DFT results

formula, system, functional, remark, result
OH-terminated amorphous SiO2 (4.1 OH nm⁻²), "Cl atom (bonded to Nb; Cl-Nb 2.26 Å) of intact adsorbed NbCl5, coverage 0.69 per nm²", r2SCAN on r2SCAN+rVV10 geometries, "one small patch, and a learned potential made the glass; the surface is metastable, as it has a lower form", "ground-state q_Bader(Cl) -0.45 e; Q_Bader of Cl (final state, incl. core-hole charge) 0.13 e; change in adsorbate Bader electron population from the ground state to the core-hole state (overestimates electron transfer) 0.11"
amorphous InGaZnO4 of low density (4.75 g/cm³), "O atom (bonded to 1 In, 1 Ga and 1 Zn; 3.51 Å from the defect) at interstitial H (charge +1; as a hydroxyl; nearest metals Zn at 2.6 Å, Zn at 2.6 Å and In at 3.1 Å)", LAK on r2SCAN geometries, such values missed their lab check; a learned potential made the glass, ¹⁷O NMR quadrupolar coupling parameter C_Q 4.41 MHz
OH-terminated amorphous HfO2 (6.7 OH nm⁻²), "N atom (bonded to 2 C and Hf; one of 2 alike) of intact adsorbed Hf(NMe2)4, coverage 0.84 per nm²", r2SCAN+rVV10, "one small patch, and a learned potential made the glass; at best metastable, as a reacted form is lower; a bond of the surface opens", r(N-C) 1.45 Å; r(N-Hf) 2.07 Å; height z (z = 0 at the top heavy atom of the adsorbate-free surface) 3.6 Å
gaseous BH(NH3), name: amminehydridoboron, r2SCAN-D4//ωB97X-D3(BJ), a ground state's spin is unsure, triplet energy relative to the singlet (without ZPE) 0.04 eV